Computed values

compound, symmetry, functional, result
Ba2Pt4AgGe3, P-4m2, r2SCAN, interband ε2 (0.5 eV) 69; interband ε2 (0.75 eV) 38; interband ε2 (1 eV) 25; interband ε2 (1.25 eV) 16; interband ε2 (1.5 eV) 16; interband ε2 (2 eV) 12
Sc4AuAsTe2, P2/m, r2SCAN, interband ε2 (0.5 eV) 40; interband ε2 (0.75 eV) 25; interband ε2 (1 eV) 15; interband ε2 (1.25 eV) 10; interband ε2 (1.5 eV) 7.6; interband ε2 (2 eV) 8.1
YbAu2In, Fm-3m, r2SCAN, interband ε2 (3 eV) 3.0; interband ε2 (5 eV) 6.9
ScAu2In, P4/mmm, r2SCAN, interband ε2 (0.5 eV) 39; interband ε2 (0.75 eV) 48; interband ε2 (1 eV) 59; interband ε2 (1.25 eV) 39; interband ε2 (1.5 eV) 24; interband ε2 (2 eV) 14
LaNiIrGa2, I-4m2, r2SCAN, interband ε2 (3 eV) 9.9; interband ε2 (5 eV) 7.1
Ru4Al3P, Pmmm, r2SCAN, interband ε2 (0.5 eV) 30; interband ε2 (0.75 eV) 15; interband ε2 (1 eV) 7.5; interband ε2 (1.25 eV) 4.3; interband ε2 (1.5 eV) 4.0; interband ε2 (2 eV) 7.3
Ba3Cu2, P4/mbm, r2SCAN, interband ε2 (0.5 eV) 73; interband ε2 (0.75 eV) 45; interband ε2 (1 eV) 29; interband ε2 (1.25 eV) 22; interband ε2 (1.5 eV) 17; interband ε2 (2 eV) 11
Ag8Ga2Al, C2/m, r2SCAN, interband ε2 (0.5 eV) 87; interband ε2 (0.75 eV) 50; interband ε2 (1 eV) 32; interband ε2 (1.25 eV) 21; interband ε2 (1.5 eV) 16; interband ε2 (2 eV) 12
CaZn2Al, Cmcm, r2SCAN, interband ε2 (0.5 eV) 34; interband ε2 (0.75 eV) 28; interband ε2 (1 eV) 24; interband ε2 (1.25 eV) 32; interband ε2 (1.5 eV) 38; interband ε2 (2 eV) 22
LaRuGeF, P4/nmm, r2SCAN, interband ε2 (3 eV) 11; interband ε2 (5 eV) 9.2
Sr2PdAgAl4, Amm2, r2SCAN, interband ε2 (0.5 eV) 53; interband ε2 (0.75 eV) 48; interband ε2 (1 eV) 24; interband ε2 (1.25 eV) 16; interband ε2 (1.5 eV) 15; interband ε2 (2 eV) 9.9
YNiSi3, Cmmm, r2SCAN, interband ε2 (3 eV) 16; interband ε2 (5 eV) 12